Calculated properties

Q: What does PBEsol give for Ge$_2$HfSi$_2$Ti$_3$ [Fmmm]?
A: The average distance between Hf and its 12 nearest neighbours is 2.823 Å.